Simulation summary

At the GGA-PBEsol level, Zr3NbO8 (space group Pmmm) shows a mean atomic volume of 10.6 Å³/atom.
According to vdW-DF-C09, TiW3S4Te4 (space group Pm) has a DOS within ~0.4 eV of E_F of 0.455 states/eV per atom.
According to MACE-MPA-0 (machine-learned potential), NbFeO4 (space group Cmmm) (remark: not the ground state) has a bulk modulus B_0 of 197 GPa.
According to optB88-vdW, TaSbSe5 (space group I4mm) has a calculated band gap of 0.00 eV.
According to PET-OMat-S (machine-learned potential), Hf2WNbO8 (space group Cm) (remark: doubtful: it relaxed to a cell whose proportions differ from the given one's by over 8%) has a Hill-averaged shear modulus G_H of 37.32 GPa, a polycrystalline Young's modulus (Hill) of 104.8 GPa, a Poisson's ratio (Hill) of 0.404, a longitudinal sound velocity v_l (polycrystalline) of 5.545 km s⁻¹, a polycrystalline transverse sound velocity of 2.225 km s⁻¹ and a θ_D^el of 311.4 K.
According to PBEsol0, AlSc2N3 (space group I-4m2) has a calculated band gap of 3.97 eV.
At the GGA-PBEsol level, D023 Pd3Mn (space group I4/mmm) (remark: doubtful: it includes the strain energy of another functional's geometry) shows a formation enthalpy of -0.16 eV/atom.
At the GGA-PBEsol level, BaPb3Al2Bi2O12 (space group I4mm) shows a formation enthalpy of -1.64 eV/atom.
At the SevenNet-l3i5 (machine-learned potential) level, CdSc2Te4 (space group I-4) shows a formation enthalpy of -0.83 eV/atom.
According to GGA-PBEsol, GeSiAs2O (space group Cc) has a conduction-band effective mass of 0.34 mₑ.
According to GGA-PBE, CoMn (space group R-3m) has a mean atomic volume of 10.5 Å³/atom.
According to GGA-PBE, ReMgSrBaO6 (space group F-43m) (-0.75% uniaxial strain along [001]) has a density of 6.712 g/cm³, an average distance from each atom to its closest neighbor of 2.138 angstrom, a shortest bond length from Mg to its first coordination sphere of 2.072 angstrom, a d_max from Mg to its first coordination shell of 2.101 angstrom and an average strain perpendicular to the loading direction of 0.226 %.
At the EAM (force field) level, MoW2 (space group Fmmm) (+0.75% uniaxial strain along [010]) shows an energy difference ΔE with respect to the unstrained lattice of 1.037 meV/atom and a uniaxial normal stress (compression negative) of 2.800 GPa.
At the GFN1-xTB (tight binding) level, Si2CGe (space group P-4m2) (-1% biaxial strain in the (001) plane) shows a mean atomic volume of 16.1 Å³/atom.
At the r²SCAN level, sylvanite (AgAuTe4) (+1.5% uniaxial strain along [010], other dimensions held) shows an energy difference ΔE with respect to the unstrained lattice of 0.654 meV/atom and a uniaxial normal stress (compression negative) of 0.462 GPa.
At the GGA-PBEsol level, MoZrN2 (space group C2/m) shows a shortest bond length from Mo to its first coordination sphere of 2.119 angstrom and a d_max from Mo to its first coordination shell of 2.340 angstrom.
According to GGA-PBEsol, NiPt5Ge3Si (space group Amm2) (+2.25% shear strain between [010] and [100]) has a DOS within ~0.2 eV of E_F of 0.407 states/eV per atom, an energy difference ΔE with respect to the unstrained lattice of 1.512 meV/atom and a shear stress τ of 1.404 GPa.
According to GGA-PBEsol, WTiHf2O8 (space group Pmmm) (+2.4% uniaxial strain along [100]) has a d_max from O to its first coordination shell of 2.081 angstrom and an average strain perpendicular to the loading direction of -0.776 %.
According to GGA-PBE, Al4SbPS3 (space group P-6m2) has a density of 3.120 g/cm³, an average distance from each atom to its closest neighbor of 2.456 angstrom, a cell length a of 7.669 angstrom, a c-axis lattice parameter of 3.728 angstrom and a mean distance d_avg of the 6 nearest atoms from the Sb site of 2.787 angstrom.
According to r²SCAN, Si3CGe2 (space group Cm) (+2% biaxial strain in the (010) plane) has a DOS within ~0.4 eV of E_F of 0.128 states/eV per atom.
At the LDA level, half-Heusler FeTaSb (space group F-43m) shows a conduction-band effective mass of 0.32 mₑ.
According to GLLB-SC, Zn2SO (space group Cm) (+3% shear strain between [001] and [100]) has a calculated band gap of 2.70 eV. When ZnO0.5S0.5 (alloy) is measured, the band gap is 2.6 eV (films by pulsed laser deposition and ALD).
According to LDA, KGe3P3 (space group Pmc21) has a calculated band gap of 0.90 eV.
According to rigid-ion Morse (force field), TiSnCa2O6 (space group P4/mmm) (remark: without LO-TO splitting) has a top zone-centre optical mode of 836 cm⁻¹.
At the GGA-PBE level, 3C-SiC (+1.5% biaxial strain in the (001) plane, other dimensions held) shows a directionally averaged hole effective mass (harmonic mean) of 0.544 mₑ. In the lab, unstrained SiC (3C, F-43m) shows a hole mass of 0.45 m_e.
According to PBE+D3(BJ), ZnInAs (space group F-43m) (remark: without LO-TO splitting) has a top zone-centre optical mode of 136 cm⁻¹.
According to PET-OMat-S (machine-learned potential), Zr3CN2 (space group Immm) has a lowest zone-centre optic mode frequency (negative when imaginary) of 174.5 cm⁻¹.
According to r²SCAN, Mo3Cr3Sn2 (space group R32) has a DOS within ~0.2 eV of E_F of 0.759 states/eV per atom.
According to GGA-PBEsol, alarsite (AlAsO4) has a conduction-band effective mass of 0.50 mₑ.
At the rev-vdW-DF2 level, SiPI (space group P3m1) shows a DOS within ~0.2 eV of E_F of 0.305 states/eV per atom and an average Fermi velocity of 3.451 10⁵ m/s.
According to GGA-PBEsol, GaIn7As6Sb2 (space group Pm) has a mean atomic volume of 29.0 Å³/atom.
At the r²SCAN level, WVC2 (space group Pmm2) (on the lattice of TaWC2) shows a DOS within ~0.2 eV of E_F of 0.830 states/eV per atom and an average Fermi velocity of 2.622 10⁵ m/s.